{"compound": "dried non-crystalline SiO₂ featuring exposed, strained Si sites and free OH groups at an areal density of 1.4 nm⁻²", "system": "reaction C6H6N* + H2 → aniline + H* at a full inhibitor layer of aniline (bound by aniline → C6H6N* + H*; 1.4 per nm²), supercell area of 1.45 nm²", "method": "optB88-vdW//r2SCAN+rVV10", "remark": "r2SCAN+rVV10 missed its lab check on layers' densities and losses; one patch of a glass that a learned potential made; the slab has a lower form", "ΔEr for forming the adsorbed products from the non-interacting reactants [eV]": 0.58, "ΔE_rxn (separated reactants → separated products) [eV]": 1.27, "overall energy change from isolated reactants to isolated products (with annealing of the surface) [eV]": 1.07, "product desorption energy [eV]": 0.69}
{"compound": "native-oxide model for ruthenium consisting of a disordered RuO₂ layer on Ru(0001) with 3.8 OH per square nanometre", "system": "reaction O-H* + HfCp(OMe)3 → O-Hf(OMe)3* + CpH (HfCp(OMe)3 = (cyclopentadienyl)trimethoxohafnium), supercell area of 1.57 nm²", "method": "rev-vdW-DF2//r2SCAN+rVV10", "remark": "not checked against measurements; its electronic state is in doubt; one patch of a glass that a learned potential made; other bonds change too", "ΔE_rxn (separated reactants → separated products) [eV]": 0.00, "product desorption energy [eV]": 0.73}